Within PBEsol, a neutral titanium-on-silicon antisite defect (site 1 of 2) in Ti₂Nb₈Ge₃Si₃ in P1, no. 1 (32-atom simulation cell, with respect to the elemental phases) is found to have a defect formation energy of 2.59 eV.
The (010) face of Cr₄N in Fdd2, no. 43 (4.6-Å-thick slab) was studied in PBEsol (remark: doubtful), where its magnetization M equals 0.22 Bohr magnetons per atom.